Calculated properties

HISS run on interstitial H near the a-Al2O3/a-SiO2 interface, 1.5 Å deep in the amorphous SiO2 measured from interface #2, number of bonds: 1 to O for charge +1 e, 1 to Al for charge -1 e (remark: one site in one model; the same calculation in HSE06 missed its lab check) finished: Et − Ev (+1/-1), a-Al2O3 = 4.75 eV